At the r2SCAN level, RuSi (Pm-3m) (under isotropic tensile stress) (remark: past the first instability in r2SCAN) shows a shortest interatomic distance d(Ru–Si) at the highest stress for pairs that were neighbours before straining of 2.88 Å, a length of the longest original Ru–Si bond at the stress maximum of 2.88 Å, a shortest Ru–Ru bond length at peak stress among bonds present in the unstrained crystal of 3.32 Å, a largest separation of initially neighboring ruthenium atoms at the highest stress reached of 3.32 Å, a shortest Si–Si bond length at peak stress among bonds present in the unstrained crystal of 3.32 Å and a largest separation of initially neighboring silicon atoms at the highest stress reached of 3.32 Å.